DFT results

gas-phase reaction La(nPr)3 → LaH(nPr)2 + propene by transition-state theory on ωB97M(2)//PBE0-D3(BJ) (remark: not checked against measurements; the saddle lies below the separated products) -> log10 of the high-pressure rate constant in s⁻¹ (200 °C) 4.9, log10 of the high-pressure rate constant in s⁻¹ (300 °C) 6.4, log10 of the high-pressure rate constant in s⁻¹ (400 °C) 7.6